Computed values

crystal	space group	theory	result
CaLaIrO₆	P3̄1c	DFT (r2SCAN)	electrons per atom (filled shells, La 5d) 1.0; band centre from the Fermi level (filled shells, La 5d) -3.12 eV; electrons per atom (filled shells, La 4f) 0.2; band centre from the Fermi level (filled shells, La 4f) -2.11 eV; electrons per atom (filled shells, Ir 5d) 5.8; band centre from the Fermi level (filled shells, Ir 5d) -5.78 eV
C24H18Cl4N2O8	P-1	r²SCAN+rVV10	electrons per atom (filled shells, N 2p) 3.1; band centre from the valence band top (filled shells, N 2p) -7.37 eV; electrons per atom (filled shells, Cl 3p) 5.1; band centre from the valence band top (filled shells, Cl 3p) -3.97 eV
Na₃CeSc₂S₆	C2/m	DFT (r2SCAN)	electrons per atom (filled shells, Ce 5d) 1.8; electrons per atom (filled shells, Ce 4f) 1.2; band centre from the valence band top (filled shells, Ce 4f) -0.36 eV; electrons per atom (filled shells, Sc 3d) 1.5; electrons per atom (filled shells, S 3p) 4.9; band centre from the valence band top (filled shells, S 3p) -3.55 eV
C9H11N3O2S	P-1	r²SCAN+rVV10	electrons per atom (filled shells, N 2p) 3.6; band centre from the valence band top (filled shells, N 2p) -5.96 eV; electrons per atom (filled shells, S 3p) 4.5; band centre from the valence band top (filled shells, S 3p) -1.76 eV
DyCu₄Al₈	I4/mmm	DFT (r2SCAN)	electrons per atom (filled shells, Dy 5d) 2.6; band centre from the Fermi level (filled shells, Dy 5d) -2.86 eV; electrons per atom (filled shells, Cu 3d) 9.7; band centre from the Fermi level (filled shells, Cu 3d) -4.42 eV; electrons per atom (filled shells, Al 3p) 2.3; band centre from the Fermi level (filled shells, Al 3p) -4.46 eV
Ge₇Si₉	P1	DFT (r2SCAN)	electrons per atom (filled shells, Ge 4s) 1.3; band centre from the valence band top (filled shells, Ge 4s) -9.32 eV; electrons per atom (filled shells, Ge 4p) 2.8; band centre from the valence band top (filled shells, Ge 4p) -3.66 eV; electrons per atom (filled shells, Si 3p) 2.7; band centre from the valence band top (filled shells, Si 3p) -3.85 eV
Hf3CoRh2	P4/mmm	DFT (r2SCAN)	electrons per atom (filled shells, Hf 5d) 3.0; band centre from the Fermi level (filled shells, Hf 5d) -3.04 eV; electrons per atom (filled shells, Co 3d) 7.7; band centre from the Fermi level (filled shells, Co 3d) -2.68 eV; electrons per atom (filled shells, Rh 4d) 8.3; band centre from the Fermi level (filled shells, Rh 4d) -3.47 eV
LaAg₂PuO₂Se₂	P4mm	DFT (r2SCAN)	electrons per atom (filled shells, Se 4p) 4.8; band centre from the valence band top (filled shells, Se 4p) -3.35 eV
La2MnPt3Ge4	P-4m2	DFT (r2SCAN)	electrons per atom (filled shells, La 5d) 2.2; band centre from the Fermi level (filled shells, La 5d) -2.73 eV; electrons per atom (filled shells, La 4f) 0.2; band centre from the Fermi level (filled shells, La 4f) -1.92 eV; electrons per atom (filled shells, Mn 3d) 5.5; band centre from the Fermi level (filled shells, Mn 3d) -3.20 eV
CaY₅In₃	P6₃/mcm	DFT (r2SCAN)	electrons per atom (filled shells, Y 4d) 2.0; band centre from the Fermi level (filled shells, Y 4d) -1.41 eV; electrons per atom (filled shells, In 5s) 1.2; band centre from the Fermi level (filled shells, In 5s) -5.65 eV; electrons per atom (filled shells, In 5p) 2.7; band centre from the Fermi level (filled shells, In 5p) -1.60 eV
Ba₂MgIn₃	Cm	DFT (r2SCAN)	electrons per atom (filled shells, Ba 5p) 6.0; band centre from the Fermi level (filled shells, Ba 5p) -13.94 eV; electrons per atom (filled shells, In 5s) 1.4; band centre from the Fermi level (filled shells, In 5s) -5.24 eV; electrons per atom (filled shells, In 5p) 2.8; band centre from the Fermi level (filled shells, In 5p) -1.61 eV
CaPd₂Si₃	C2/m	DFT (r2SCAN)	electrons per atom (filled shells, Pd 4d) 9.3; band centre from the Fermi level (filled shells, Pd 4d) -4.35 eV; electrons per atom (filled shells, Si 3p) 3.0; band centre from the Fermi level (filled shells, Si 3p) -4.00 eV
Cu2Cr3NbS8	Pmna	DFT (r2SCAN)	electrons per atom (filled shells, Cu 3d) 9.6; band centre from the Fermi level (filled shells, Cu 3d) -2.28 eV; electrons per atom (filled shells, Cr 3d) 4.7; band centre from the Fermi level (filled shells, Cr 3d) -2.64 eV; electrons per atom (filled shells, Nb 4d) 3.7; electrons per atom (filled shells, S 3p) 4.7
Ti₃Ni₂In₃	P6̄2m	DFT (r2SCAN)	electrons per atom (filled shells, In 5p) 2.5; band centre from the Fermi level (filled shells, In 5p) -3.18 eV
Ta₂MnCo₉	P4/mmm	DFT (r2SCAN)	electrons per atom (filled shells, Ta 5d) 4.1; band centre from the Fermi level (filled shells, Ta 5d) -3.42 eV; electrons per atom (filled shells, Mn 3d) 5.8; band centre from the Fermi level (filled shells, Mn 3d) -2.26 eV; electrons per atom (filled shells, Co 3d) 7.8; band centre from the Fermi level (filled shells, Co 3d) -2.33 eV
half-Heusler TmPtSb	-	DFT (r2SCAN)	electrons per atom (filled shells, Tm 5d) 2.2; band centre from the valence band top (filled shells, Tm 5d) -3.27 eV; electrons per atom (filled shells, Pt 5d) 9.0; band centre from the valence band top (filled shells, Pt 5d) -4.06 eV; electrons per atom (filled shells, Sb 5s) 1.5; band centre from the valence band top (filled shells, Sb 5s) -10.36 eV
Sc2Zn2Al	Immm	DFT (r2SCAN)	electrons per atom (filled shells, Sc 3d) 1.9; band centre from the Fermi level (filled shells, Sc 3d) -1.40 eV; electrons per atom (filled shells, Zn 3d) 9.9; band centre from the Fermi level (filled shells, Zn 3d) -7.56 eV; electrons per atom (filled shells, Al 3p) 3.3; band centre from the Fermi level (filled shells, Al 3p) -2.63 eV
NH₄LuCl₄	C2/c	r²SCAN+rVV10	electrons per atom (filled shells, Lu 4f) 14; band centre from the valence band top (filled shells, Lu 4f) -2.88 eV; electrons per atom (filled shells, Cl 3p) 5.5; band centre from the valence band top (filled shells, Cl 3p) -1.46 eV
BaSbO(BO3)	Pnma	DFT (r2SCAN)	electrons per atom (filled shells, B 2p) 1.0; band centre from the valence band top (filled shells, B 2p) -4.74 eV; electrons per atom (filled shells, O 2p) 5.0; band centre from the valence band top (filled shells, O 2p) -2.78 eV
Pd₂RhO₆	P4₂/mnm	DFT (r2SCAN)	electrons per atom (filled shells, Pd 4d) 7.8; band centre from the Fermi level (filled shells, Pd 4d) -4.43 eV; electrons per atom (filled shells, Rh 4d) 6.8; band centre from the Fermi level (filled shells, Rh 4d) -3.91 eV; electrons per atom (filled shells, O 2p) 4.8; band centre from the Fermi level (filled shells, O 2p) -4.15 eV
Pt₂Cu₅Ge	Pbam	DFT (r2SCAN)	electrons per atom (filled shells, Pt 5d) 9.1; band centre from the Fermi level (filled shells, Pt 5d) -3.95 eV; electrons per atom (filled shells, Cu 3d) 9.8; band centre from the Fermi level (filled shells, Cu 3d) -3.02 eV; electrons per atom (filled shells, Ge 4s) 1.5; band centre from the Fermi level (filled shells, Ge 4s) -9.77 eV
La₅Cu₂Al	I4/mcm	DFT (r2SCAN)	electrons per atom (filled shells, Al 3p) 2.1; band centre from the Fermi level (filled shells, Al 3p) -1.21 eV
LaCoZr2N4	Cmcm	DFT (r2SCAN)	electrons per atom (filled shells, La 5d) 1.5; band centre from the Fermi level (filled shells, La 5d) -3.83 eV; electrons per atom (filled shells, La 4f) 0.3; band centre from the Fermi level (filled shells, La 4f) -2.61 eV; electrons per atom (filled shells, Co 3d) 7.4; band centre from the Fermi level (filled shells, Co 3d) -2.99 eV
Co₆Al₁₉	C2/m	DFT (r2SCAN)	electrons per atom (filled shells, Co 3d) 8.1; band centre from the Fermi level (filled shells, Co 3d) -2.22 eV; electrons per atom (filled shells, Al 3p) 2.2; band centre from the Fermi level (filled shells, Al 3p) -4.43 eV